Computed values

Formula; System; Functional; Remark; Result
bare Ru(0001); "reaction [C2H5O]* + Ru(chd)(CO)3 → [C2H5O]Ru(chd)(CO)2* + CO (Ru(chd)(CO)3 = tricarbonyl(1,3-cyclohexadiene)ruthenium) at a full inhibitor layer of ethanol (bound by EtOH → C2H5O* + ½ H2; 5.7 per nm²), 1.57 nm² cell, gas at 10 Pa"; transition-state theory on r²SCAN+rVV10; "not checked against measurements; a spectator ligand has slipped on or left its metal; from a constrained structure, not a true saddle; the top may be a constrained point on the way into the layer; with estimated vibrations"; "log10 of net reaction events per site per second at 150 °C, disregarding competing reactions -23.7; log10 of net reaction events per site per second at 250 °C, disregarding competing reactions -19.9; log10 of net reaction events per site per second at 350 °C, disregarding competing reactions -17.2"
Cu_3 on low-temperature (α) cristobalite SiO2(101), 4.9 Cl·nm⁻²; lowest-energy structure found, unreacted with the surface; r²SCAN+rVV10; this method missed its lab check; "binding energy per atom relative to isolated adatoms (positive = bound) 1.46 eV; ΔE for detaching one adatom to infinite separation on the surface 1.62 eV; formation energy per metal atom (reference: bulk metal) 2.38 eV; average binding energy per atom of the supported cluster, free-atom reference (positive = bound) 1.75 eV"